Simulation summary

formula  symmetry  system  functional  remark  result
TaNb3N4  Pmm2  -  PBEsol  -  electronic density of states near the Fermi level (within about 0.4 eV) 0.208 states/eV per atom; G_Hill 217.6 GPa; E_Hill 540.1 GPa; Poisson's ratio from the Hill-averaged bulk and shear moduli 0.241
orthorhombic SrCaCuGe2Si  Fmmm, #69  sodium at the calcium position, substitution level 1/4  AM05  -  electronic density of states near the Fermi level (within about 0.4 eV) 0.280 states/eV per atom
triclinic Zr8ZnN4  P-1, #2  neutral vacancy on the zirconium sublattice (site 1 of 2), 26-atom supercell  r2SCAN+SOC  -  electronic density of states near the Fermi level (within about 0.4 eV) 0.587 states/eV per atom
C14 TiZn2  -  -  PBEsol  -  electronic density of states near the Fermi level (within about 0.4 eV) 0.714 states/eV per atom; spin polarization near EF -16.88 %; largest local spin magnetic moment μ_spin 0.960 Bohr magnetons
monoclinic Mg3YCu8  Cm, #8  -  BEEF-vdW  -  electronic density of states near the Fermi level (within about 0.4 eV) 0.456 states/eV per atom
tetragonal HfNi4Al3  P4/mmm, #123  -  PBEsol  -  electronic density of states near the Fermi level (within about 0.4 eV) 0.529 states/eV per atom
cubic VCr2Mn  F-43m, #216  neutral vacancy on the manganese sublattice, 32-atom supercell  MS-B86bl  doubtful  electronic density of states near the Fermi level (within about 0.4 eV) 0.488 states/eV per atom; spin polarization near EF 20.14 %; total spin magnetic moment of the cell 3.386 Bohr magnetons; largest local spin magnetic moment μ_spin 2.886 Bohr magnetons
orthorhombic CaPdAl2Si  Fmm2, #42  -  LDA  -  electronic density of states near the Fermi level (within about 0.4 eV) 0.283 states/eV per atom
tetragonal RuCo3CuAl3  P4mm, #99  gallium at the aluminum position (next to 8 Al, 4 Co, 1 Cu and 1 Ru), substitution level 1/12  PBEsol  -  electronic density of states near the Fermi level (within about 0.4 eV) 0.720 states/eV per atom; spin polarization near EF -36.26 %; total spin magnetic moment of the cell 12.56 Bohr magnetons; largest local spin magnetic moment μ_spin 1.654 Bohr magnetons
trigonal Ti2C  P-3m1, #164  -  LDA  -  electronic density of states near the Fermi level (within about 0.4 eV) 0.897 states/eV per atom
cubic Laves phase NbCr2  -  zirconium at the chromium position, substitution level 1/16  HSE06  -  electronic density of states near the Fermi level (within about 0.4 eV) 0.574 states/eV per atom
monoclinic WAs2  C2/m, #12  manganese at the tungsten position, substitution level 1/12  HSE06  -  electronic density of states near the Fermi level (within about 0.4 eV) 0.264 states/eV per atom; spin polarization near EF 2.45 %; total spin magnetic moment of the cell 4.322 Bohr magnetons; largest local spin magnetic moment μ_spin 4.040 Bohr magnetons